AlMgSi (space group #62) ((010) single crystal, transport along [100], fully diffuse surface scattering (p = 0)) was studied in r2SCAN + a Boltzmann size-effect model (remark: not checked against measurements; its bulk resistivity comes from a calculation that missed its lab check), where its line resistivity at 295 K (5 nm CD, aspect ratio 1) equals 139 micro-ohm cm, its line resistivity at 295 K (10 nm CD, aspect ratio 1) equals 87.7 micro-ohm cm and its line resistivity at 295 K (20 nm CD, aspect ratio 1) equals 61.3 micro-ohm cm. Within r2SCAN + a Boltzmann size-effect model, B11 CuTi ((100) single crystal, transport along [010], fully diffuse surface scattering (p = 0)) (remark: not checked against measurements; its bulk resistivity comes from a calculation that missed its lab check) is found to have a line resistivity at 295 K (5 nm CD, aspect ratio 1) of 34.0 micro-ohm cm, a line resistivity at 295 K (10 nm CD, aspect ratio 1) of 24.8 micro-ohm cm and a line resistivity at 295 K (20 nm CD, aspect ratio 1) of 20.2 micro-ohm cm. Au2YSi2 (space group #139) ((110)-oriented single crystal, current in the (110) plane at 90° to [1-11], completely diffuse boundary scattering at the surfaces) was studied in r2SCAN + a Boltzmann size-effect model (remark: not checked against measurements; its bulk resistivity comes from a calculation that missed its lab check), where its line resistivity at 295 K (5 nm CD, aspect ratio 1) equals 54.8 micro-ohm cm, its line resistivity at 295 K (10 nm CD, aspect ratio 1) equals 36.3 micro-ohm cm and its line resistivity at 295 K (20 nm CD, aspect ratio 1) equals 26.9 micro-ohm cm. Within r2SCAN + a Boltzmann size-effect model, B2 CuSc (Fuchs–Sondheimer p = 0, no grain-boundary scattering, averaged over orientations) (remark: not checked against measurements; its bulk resistivity comes from a calculation that missed its lab check) is found to have a line resistivity at 295 K (5 nm CD, aspect ratio 1) of 41.1 micro-ohm cm, a line resistivity at 295 K (10 nm CD, aspect ratio 1) of 31.3 micro-ohm cm, a line resistivity at 295 K (20 nm CD, aspect ratio 1) of 26.7 micro-ohm cm and a line resistivity at 295 K (50 nm CD, aspect ratio 1) of 24.1 micro-ohm cm. Within PBEsol + a Boltzmann size-effect model, L10 ZnNi (Fuchs–Sondheimer p = 0, no grain-boundary scattering, averaged over orientations) (remark: not checked against measurements; its bulk resistivity comes from a calculation that missed its lab check) is found to have a line resistivity at 295 K (5 nm CD, aspect ratio 1) of 25.7 micro-ohm cm, a line resistivity at 295 K (10 nm CD, aspect ratio 1) of 14.9 micro-ohm cm, a line resistivity at 295 K (20 nm CD, aspect ratio 1) of 9.33 micro-ohm cm and a line resistivity at 295 K (50 nm CD, aspect ratio 1) of 5.99 micro-ohm cm. Ir3LuB2 (space group #191) ((0001)-oriented single crystal, current in the (0001) plane at 90° to [11-20], completely diffuse boundary scattering at the surfaces) was studied in RPBE + a Boltzmann size-effect model (remark: not checked against measurements; its bulk resistivity comes from a calculation that missed its lab check; the phonons aren't converged; the lattice has imaginary phonons at 295 K in one or more functionals), where its line resistivity at 295 K (5 nm CD, aspect ratio 1) equals 171 micro-ohm cm, its line resistivity at 295 K (10 nm CD, aspect ratio 1) equals 143 micro-ohm cm and its line resistivity at 295 K (20 nm CD, aspect ratio 1) equals 129 micro-ohm cm. Within r2SCAN + a Boltzmann size-effect model, ZrSi2-type LuGe2 ((001) single crystal, transport along [100], fully diffuse surface scattering (p = 0)) (remark: not checked against measurements; its bulk resistivity comes from a calculation that missed its lab check) is found to have a line resistivity at 295 K (5 nm CD, aspect ratio 1) of 47.9 micro-ohm cm, a line resistivity at 295 K (10 nm CD, aspect ratio 1) of 34.2 micro-ohm cm and a line resistivity at 295 K (20 nm CD, aspect ratio 1) of 27.7 micro-ohm cm. Nb2B3 (space group #63) ((001)-oriented single crystal, current in the (001) plane at 90° to [100], completely diffuse boundary scattering at the surfaces) was studied in r2SCAN + a Boltzmann size-effect model (remark: not checked against measurements; its bulk resistivity comes from a calculation that missed its lab check), where its line resistivity at 295 K (5 nm CD, aspect ratio 1) equals 46.7 micro-ohm cm, its line resistivity at 295 K (10 nm CD, aspect ratio 1) equals 31.4 micro-ohm cm and its line resistivity at 295 K (20 nm CD, aspect ratio 1) equals 23.7 micro-ohm cm. CrB-type YSi ((110) single crystal, transport along [001], fully diffuse surface scattering (p = 0)) was studied in r2SCAN + a Boltzmann size-effect model (remark: not checked against measurements; its bulk resistivity comes from a calculation that missed its lab check), where its line resistivity at 295 K (5 nm CD, aspect ratio 1) equals 20.3 micro-ohm cm, its line resistivity at 295 K (10 nm CD, aspect ratio 1) equals 16.1 micro-ohm cm and its line resistivity at 295 K (20 nm CD, aspect ratio 1) equals 13.8 micro-ohm cm. Within r2SCAN + a Boltzmann size-effect model, MoNi3 (space group Pmmn) (averaged over orientations, single crystal with fully diffuse surfaces, with the a axis shorter than b) (remark: not checked against measurements; its bulk resistivity comes from a calculation that missed its lab check) is found to have a line resistivity at 295 K (5 nm CD, aspect ratio 1) of 80.7 micro-ohm cm, a line resistivity at 295 K (10 nm CD, aspect ratio 1) of 58.2 micro-ohm cm, a line resistivity at 295 K (20 nm CD, aspect ratio 1) of 47.2 micro-ohm cm and a line resistivity at 295 K (50 nm CD, aspect ratio 1) of 41.0 micro-ohm cm. Within r2SCAN + a Boltzmann size-effect model, B2 AlNi (space group #221) ((110)-oriented single crystal, current in the (110) plane at 90° to [001], completely diffuse boundary scattering at the surfaces) (remark: not checked against measurements; its bulk resistivity comes from a calculation that missed its lab check) is found to have a line resistivity at 295 K (5 nm CD, aspect ratio 1) of 22.2 micro-ohm cm, a line resistivity at 295 K (10 nm CD, aspect ratio 1) of 13.9 micro-ohm cm and a line resistivity at 295 K (20 nm CD, aspect ratio 1) of 9.64 micro-ohm cm. Within r2SCAN with spin–orbit coupling + a Boltzmann size-effect model, L12 AuCu3 (space group #221) (Fuchs–Sondheimer p = 0, no grain-boundary scattering, averaged over orientations) (remark: not checked against measurements; its bulk resistivity comes from a calculation that missed its lab check) is found to have a line resistivity at 295 K (5 nm CD, aspect ratio 1) of 22.9 micro-ohm cm, a line resistivity at 295 K (10 nm CD, aspect ratio 1) of 13.3 micro-ohm cm, a line resistivity at 295 K (20 nm CD, aspect ratio 1) of 8.37 micro-ohm cm and a line resistivity at 295 K (50 nm CD, aspect ratio 1) of 5.37 micro-ohm cm. Within r2SCAN + a Boltzmann size-effect model, CuPt7 (space group #225) ((110)-oriented single crystal, current in the (110) plane at 90° to [1-10], completely diffuse boundary scattering at the surfaces) (remark: not checked against measurements; its bulk resistivity comes from a calculation that missed its lab check) is found to have a line resistivity at 295 K (5 nm CD, aspect ratio 1) of 23.2 micro-ohm cm, a line resistivity at 295 K (10 nm CD, aspect ratio 1) of 16.6 micro-ohm cm and a line resistivity at 295 K (20 nm CD, aspect ratio 1) of 13.1 micro-ohm cm. Al2Zn2Ca (space group #139) ((111)-oriented single crystal, current in the (111) plane at 90° to [1-10], completely diffuse boundary scattering at the surfaces) was studied in r2SCAN + a Boltzmann size-effect model (remark: not checked against measurements; its bulk resistivity comes from a calculation that missed its lab check), where its line resistivity at 295 K (5 nm CD, aspect ratio 1) equals 30.8 micro-ohm cm, its line resistivity at 295 K (10 nm CD, aspect ratio 1) equals 20.5 micro-ohm cm and its line resistivity at 295 K (20 nm CD, aspect ratio 1) equals 15.3 micro-ohm cm. AuCu3-type Sn3Y (space group #221) (Fuchs–Sondheimer p = 0, no grain-boundary scattering, averaged over orientations) was studied in r2SCAN + a Boltzmann size-effect model (remark: not checked against measurements; its bulk resistivity comes from a calculation that missed its lab check; the phonons aren't converged), where its line resistivity at 295 K (5 nm CD, aspect ratio 1) equals 45.4 micro-ohm cm, its line resistivity at 295 K (10 nm CD, aspect ratio 1) equals 36.3 micro-ohm cm, its line resistivity at 295 K (20 nm CD, aspect ratio 1) equals 32.0 micro-ohm cm and its line resistivity at 295 K (50 nm CD, aspect ratio 1) equals 29.6 micro-ohm cm. LaNi2Si (space group R-3m) (averaged over orientations, single crystal with fully diffuse surfaces) was studied in PBEsol + a Boltzmann size-effect model (remark: not checked against measurements; its bulk resistivity comes from a calculation that missed its lab check), where its line resistivity at 295 K (5 nm CD, aspect ratio 1) equals 53.2 micro-ohm cm, its line resistivity at 295 K (10 nm CD, aspect ratio 1) equals 38.5 micro-ohm cm, its line resistivity at 295 K (20 nm CD, aspect ratio 1) equals 31.3 micro-ohm cm and its line resistivity at 295 K (50 nm CD, aspect ratio 1) equals 27.1 micro-ohm cm. tetragonal MoSi2 ((001) single crystal, transport along [100], fully diffuse surface scattering (p = 0)) was studied in r2SCAN + a Boltzmann size-effect model (remark: not checked against measurements; its bulk resistivity comes from a calculation that missed its lab check), where its line resistivity at 295 K (5 nm CD, aspect ratio 1) equals 105 micro-ohm cm, its line resistivity at 295 K (10 nm CD, aspect ratio 1) equals 64.3 micro-ohm cm and its line resistivity at 295 K (20 nm CD, aspect ratio 1) equals 42.1 micro-ohm cm. ZnPd5P (space group #123) ((111)-oriented single crystal, current in the (111) plane at 90° to [1-10], completely diffuse boundary scattering at the surfaces) was studied in r2SCAN + a Boltzmann size-effect model (remark: not checked against measurements; its bulk resistivity comes from a calculation that missed its lab check), where its line resistivity at 295 K (5 nm CD, aspect ratio 1) equals 34.5 micro-ohm cm, its line resistivity at 295 K (10 nm CD, aspect ratio 1) equals 22.7 micro-ohm cm and its line resistivity at 295 K (20 nm CD, aspect ratio 1) equals 16.7 micro-ohm cm. Be2Re (space group #194) (Fuchs–Sondheimer p = 0, no grain-boundary scattering, averaged over orientations) was studied in RPBE + a Boltzmann size-effect model (remark: not checked against measurements; its bulk resistivity comes from a calculation that missed its lab check), where its line resistivity at 295 K (5 nm CD, aspect ratio 1) equals 37.1 micro-ohm cm, its line resistivity at 295 K (10 nm CD, aspect ratio 1) equals 26.9 micro-ohm cm, its line resistivity at 295 K (20 nm CD, aspect ratio 1) equals 21.8 micro-ohm cm and its line resistivity at 295 K (50 nm CD, aspect ratio 1) equals 19.0 micro-ohm cm. Within r2SCAN + a Boltzmann size-effect model, Al3Ru2 (space group #139) (Fuchs–Sondheimer p = 0, no grain-boundary scattering, averaged over orientations) (remark: not checked against measurements; its bulk resistivity comes from a calculation that missed its lab check) is found to have a line resistivity at 295 K (5 nm CD, aspect ratio 1) of 53.1 micro-ohm cm, a line resistivity at 295 K (10 nm CD, aspect ratio 1) of 32.4 micro-ohm cm, a line resistivity at 295 K (20 nm CD, aspect ratio 1) of 21.8 micro-ohm cm and a line resistivity at 295 K (50 nm CD, aspect ratio 1) of 15.3 micro-ohm cm. Li2RhGa (space group F-43m) (averaged over orientations, single crystal with fully diffuse surfaces) was studied in PBEsol + a Boltzmann size-effect model (remark: not checked against measurements; its bulk resistivity comes from a calculation that missed its lab check), where its line resistivity at 295 K (5 nm CD, aspect ratio 1) equals 25.8 micro-ohm cm, its line resistivity at 295 K (10 nm CD, aspect ratio 1) equals 16.7 micro-ohm cm, its line resistivity at 295 K (20 nm CD, aspect ratio 1) equals 12.0 micro-ohm cm and its line resistivity at 295 K (50 nm CD, aspect ratio 1) equals 9.32 micro-ohm cm. InPdLi2 (space group #216) ((111)-oriented single crystal, current in the (111) plane at 90° to [10-1], completely diffuse boundary scattering at the surfaces) was studied in r2SCAN + a Boltzmann size-effect model (remark: not checked against measurements; its bulk resistivity comes from a calculation that missed its lab check), where its line resistivity at 295 K (5 nm CD, aspect ratio 1) equals 25.2 micro-ohm cm, its line resistivity at 295 K (10 nm CD, aspect ratio 1) equals 16.6 micro-ohm cm and its line resistivity at 295 K (20 nm CD, aspect ratio 1) equals 12.3 micro-ohm cm. Within r2SCAN + a Boltzmann size-effect model, NiAs-type BiPt ((10-11) single crystal, transport along [-12-10], fully diffuse surface scattering (p = 0)) (remark: not checked against measurements; its bulk resistivity comes from a calculation that missed its lab check) is found to have a line resistivity at 295 K (5 nm CD, aspect ratio 1) of 29.7 micro-ohm cm, a line resistivity at 295 K (10 nm CD, aspect ratio 1) of 19.7 micro-ohm cm and a line resistivity at 295 K (20 nm CD, aspect ratio 1) of 14.8 micro-ohm cm. Within PBEsol + a Boltzmann size-effect model, PtCd (space group P4/mmm) (averaged over orientations, single crystal with fully diffuse surfaces) (remark: not checked against measurements; its bulk resistivity comes from a calculation that missed its lab check) is found to have a line resistivity at 295 K (5 nm CD, aspect ratio 1) of 25.0 micro-ohm cm, a line resistivity at 295 K (10 nm CD, aspect ratio 1) of 14.5 micro-ohm cm, a line resistivity at 295 K (20 nm CD, aspect ratio 1) of 9.10 micro-ohm cm and a line resistivity at 295 K (50 nm CD, aspect ratio 1) of 5.77 micro-ohm cm. Within r2SCAN + a Boltzmann size-effect model, AlAu (space group #11) ((001)-oriented single crystal, current in the (001) plane at 90° to [010], completely diffuse boundary scattering at the surfaces) (remark: not checked against measurements; its bulk resistivity comes from a calculation that missed its lab check) is found to have a line resistivity at 295 K (5 nm CD, aspect ratio 1) of 42.1 micro-ohm cm, a line resistivity at 295 K (10 nm CD, aspect ratio 1) of 30.9 micro-ohm cm and a line resistivity at 295 K (20 nm CD, aspect ratio 1) of 24.8 micro-ohm cm. Within r2SCAN + a Boltzmann size-effect model, B2 AgMg ((110)-oriented single crystal, current in the (110) plane at 90° to [001], completely diffuse boundary scattering at the surfaces) (remark: not checked against measurements; its bulk resistivity comes from a calculation that missed its lab check) is found to have a line resistivity at 295 K (5 nm CD, aspect ratio 1) of 25.3 micro-ohm cm, a line resistivity at 295 K (10 nm CD, aspect ratio 1) of 14.3 micro-ohm cm and a line resistivity at 295 K (20 nm CD, aspect ratio 1) of 8.73 micro-ohm cm. D011 NiAl3 ((110)-oriented single crystal, current in the (110) plane at 90° to [001], completely diffuse boundary scattering at the surfaces) was studied in r2SCAN + a Boltzmann size-effect model (remark: not checked against measurements; its bulk resistivity comes from a calculation that missed its lab check), where its line resistivity at 295 K (5 nm CD, aspect ratio 1) equals 46.0 micro-ohm cm, its line resistivity at 295 K (10 nm CD, aspect ratio 1) equals 29.4 micro-ohm cm and its line resistivity at 295 K (20 nm CD, aspect ratio 1) equals 21.0 micro-ohm cm. Within PBEsol + a Boltzmann size-effect model, Al3Cu2 (space group #164) (Fuchs–Sondheimer p = 0, no grain-boundary scattering, averaged over orientations) (remark: not checked against measurements; its bulk resistivity comes from a calculation that missed its lab check) is found to have a line resistivity at 295 K (5 nm CD, aspect ratio 1) of 33.8 micro-ohm cm, a line resistivity at 295 K (10 nm CD, aspect ratio 1) of 20.6 micro-ohm cm, a line resistivity at 295 K (20 nm CD, aspect ratio 1) of 13.8 micro-ohm cm and a line resistivity at 295 K (50 nm CD, aspect ratio 1) of 9.76 micro-ohm cm. RuSb (space group Pnma) (averaged over orientations, single crystal with fully diffuse surfaces) was studied in PBEsol + a Boltzmann size-effect model (remark: not checked against measurements; its bulk resistivity comes from a calculation that missed its lab check), where its line resistivity at 295 K (5 nm CD, aspect ratio 1) equals 99.5 micro-ohm cm, its line resistivity at 295 K (10 nm CD, aspect ratio 1) equals 85.6 micro-ohm cm, its line resistivity at 295 K (20 nm CD, aspect ratio 1) equals 79.0 micro-ohm cm and its line resistivity at 295 K (50 nm CD, aspect ratio 1) equals 75.2 micro-ohm cm. Within r2SCAN + a Boltzmann size-effect model, Ni2SrGe (space group #194) ((11-20)-oriented single crystal, current in the (11-20) plane at 90° to [1-100], completely diffuse boundary scattering at the surfaces) (remark: not checked against measurements; its bulk resistivity comes from a calculation that missed its lab check) is found to have a line resistivity at 295 K (5 nm CD, aspect ratio 1) of 445 micro-ohm cm, a line resistivity at 295 K (10 nm CD, aspect ratio 1) of 260 micro-ohm cm and a line resistivity at 295 K (20 nm CD, aspect ratio 1) of 169 micro-ohm cm. CaPt5 (space group P6/mmm) (averaged over orientations, single crystal with fully diffuse surfaces) was studied in r2SCAN with spin–orbit coupling + a Boltzmann size-effect model (remark: not checked against measurements; its bulk resistivity comes from a calculation that missed its lab check), where its line resistivity at 295 K (5 nm CD, aspect ratio 1) equals 54.2 micro-ohm cm, its line resistivity at 295 K (10 nm CD, aspect ratio 1) equals 38.9 micro-ohm cm, its line resistivity at 295 K (20 nm CD, aspect ratio 1) equals 31.3 micro-ohm cm and its line resistivity at 295 K (50 nm CD, aspect ratio 1) equals 27.1 micro-ohm cm. Co2CaSi2 (space group #139) ((101) single crystal, transport along [010], fully diffuse surface scattering (p = 0)) was studied in r2SCAN + a Boltzmann size-effect model (remark: not checked against measurements; its bulk resistivity comes from a calculation that missed its lab check), where its line resistivity at 295 K (5 nm CD, aspect ratio 1) equals 59.4 micro-ohm cm, its line resistivity at 295 K (10 nm CD, aspect ratio 1) equals 36.3 micro-ohm cm and its line resistivity at 295 K (20 nm CD, aspect ratio 1) equals 24.7 micro-ohm cm.